Simulation summary

Task: estimate the PBEsol with the coupling to phonons result for YBeBr (yttrium beryllium bromide) (space group P-3m1).
Answer: Sommerfeld coefficient 8.53 mJ/(mol K²)

Q: What does r²SCAN+rVV10 give for Ba2LaN2Cl (space group P-3m1)?
A: The enthalpy of formation is -1.60 eV atom⁻¹.

Task: estimate the r2SCAN meta-GGA result for sodium auride (space group P63/mmc).
Answer: V/N 21.2 Å3/atom

Q: What does r2SCAN meta-GGA give for Ac2Br5Cl (space group Amm2)?
A: The r2SCAN high-frequency relative permittivity is 3.77.

Q: What does r2SCAN meta-GGA give for Mo5N6 (molybdenum nitride) (space group P63/mcm)?
A: The enthalpy of formation is -0.47 eV atom⁻¹.

Task: estimate the r²SCAN, of the electrons alone, at long wavelengths result for SrLa4Ti4O15 (strontium lanthanum titanium oxide) (space group P3c1).
Answer: refractive index 2.326 and birefringence 0.140

Q: What does r2SCAN meta-GGA give for K3Au2C2N2 (space group C2/m)?
A: The current spin polarization P (majority minus minority) is 0.0 %, the lowest plasma frequency ω_p along any direction is 0.01 eV, the ω_p (maximum over directions) is 3.44 eV, the ρλ is 79.5 10⁻¹⁶ Ω m², the resistivity × electron MFP, best axis is 46.5 10⁻¹⁶ Ω m² and the Fermi velocity v_F is 11.25 10⁵ m/s.

Task: estimate the r²SCAN+rVV10 result for KNbNF3 (space group Cc) (no spin).
Answer: calculated minimum direct band gap 2.20 eV

Task: estimate the DFT (PBE) result for ScCoSi3 (scandium cobalt silicide) (space group Cmmm).
Answer: V/N 15.3 Å3/atom

Task: estimate the r2SCAN meta-GGA result for Li5NpO6 (space group C2/m).
Answer: calculated minimum direct band gap 1.20 eV

Q: What does r²SCAN+rVV10 give for Li3HS (space group Pm-3m)?
A: The enthalpy of formation is -1.05 eV atom⁻¹.

Q: What does r2SCAN meta-GGA give for intermetallic Mg3Pd4Pb (space group Im-3m)?
A: The net magnetization is 0.00 Bohr magnetons per atom.